Crystal & Space group & Method & Electronic permittivity by r2SCAN \\
\hline
AgCdAlTe3 & Cm & r²SCAN & 7.70 \\
Cu$_{2}$GaAlS$_{4}$ (copper gallium aluminum sulfide) & I$\bar{4}$ & r²SCAN & 6.65 \\
Sc2OSe2 & C2/m & r²SCAN & 6.95 \\
LiSi$_{2}$N$_{3}$ & Cmc2$_{1}$ & r²SCAN & 4.02 \\
RbScO$_{2}$ (rubidium scandium oxide) & P6$_{3}$/mmc & r²SCAN & 3.77 \\
MgGaAlTe4 & I-4 & r²SCAN & 6.94 \\